TiTaWCo9 (P4mm) | MS2 | density of states within about 0.4 eV of the Fermi level 0.617 states/eV per atom
FeCr2Te4 (Fd-3m) | rev-vdW-DF2 | density of states within about 0.4 eV of the Fermi level 0.654 states/eV per atom | spin polarisation near the Fermi level 69.48 % | largest spin moment on one atom 2.982 μB